Simulation summary

gaseous Ni(C2Me2)(CO)2⁺, doublet, cation of: (2-butyne)dicarbonylnickel
functional: ωB97X-D3(BJ)
center-to-ligand d_min(Ni–C): 1.950 Å
longest Ni–C distance from the central atom to a ligand: 2.110 Å
θ_C-Ni-C: 102 deg
C-Ni-C2Me2 angle: 129 degrees

gaseous Ni(CO)3(PMe3)⁻, doublet, anion of: tricarbonyl(trimethylphosphine)nickel
functional: ωB97X-D3(BJ)
remark: the ion is at best metastable
center-to-ligand d_min(Ni–C): 1.768 Å
longest Ni–C distance from the central atom to a ligand: 2.025 Å
Ni–P distance: 2.177 Å
smallest carbon–nickel–carbon angle: 104 deg
∠(C–Ni–C)_max: 122 deg
smallest ∠(C–Ni–P): 95 deg

gaseous NiCp, name: (cyclopentadienyl)nickel
functional: ωB97X-D3(BJ)
center-to-ligand d_min(Ni–C): 2.134 Å
longest Ni–C distance from the central atom to a ligand: 2.162 Å

gaseous Ni(EtCp)2
functional: PBE0-D3(BJ)
min. d(Ni-C) (central atom–ligand): 2.176 Å
d_max(Ni-C), center to ligand: 2.189 Å
central Ni atomic charge from intrinsic atomic orbitals: 1.15 e
Bader charge of the central Ni atom: 0.84 e

gaseous Ni(vtms)(CO)2⁺, doublet, cation of: dicarbonyl(vinyltrimethylsilane)nickel
functional: ωB97X-D3(BJ)
center-to-ligand d_min(Ni–C): 1.965 Å
longest Ni–C distance from the central atom to a ligand: 2.217 Å
θ_C-Ni-C: 116 deg
smallest C-Ni-vtms angle: 119 degrees
largest C-Ni-vtms angle: 123 degrees

gaseous NiCpH⁺, doublet, rearranged, cation of: (cyclopentadienyl)hydridonickel
functional: ωB97X-D3(BJ)
closest Ni-C distance: 2.110 Å
closest Ni-H distance: 2.718 Å

gaseous Ni(MeCp), name: (methylcyclopentadienyl)nickel
functional: ωB97X-D3(BJ)
center-to-ligand d_min(Ni–C): 2.139 Å
longest Ni–C distance from the central atom to a ligand: 2.160 Å

gaseous Ni(CO)3(PH3)⁻, doublet, in loosely held pieces, anion of: tricarbonyl(phosphine)nickel
functional: ωB97X-D3(BJ)
closest Ni-C distance: 1.767 Å
Ni–P distance: 3.439 Å

gaseous Ni(C2Me2)(CO)3⁺, doublet, cation of: (2-butyne)tricarbonylnickel
functional: ωB97X-D3(BJ)
center-to-ligand d_min(Ni–C): 1.966 Å
longest Ni–C distance from the central atom to a ligand: 2.100 Å
smallest carbon–nickel–carbon angle: 99 deg
∠(C–Ni–C)_max: 111 deg
smallest C-Ni-C2Me2 angle: 110 degrees
largest C-Ni-C2Me2 angle: 117 degrees

gaseous Ni(allyl)2⁺, doublet, cation of: bis(allyl)nickel
functional: ωB97X-D3(BJ)
center-to-ligand d_min(Ni–C): 2.007 Å
longest Ni–C distance from the central atom to a ligand: 2.055 Å
allyl-Ni-allyl angle: 150 degrees

gaseous NiCpH, name: (cyclopentadienyl)hydridonickel
functional: ωB97X-D3(BJ)
center-to-ligand d_min(Ni–C): 2.159 Å
longest Ni–C distance from the central atom to a ligand: 2.192 Å
Ni–H distance (center to ligand): 1.542 Å
θ(Cp-Ni-H): 146 deg